r2SCAN gives a (110)-oriented surface of Nb1 Ru2 Ti1 [P4/mmm] (4.3 Å thick) a work function of 4.34 eV.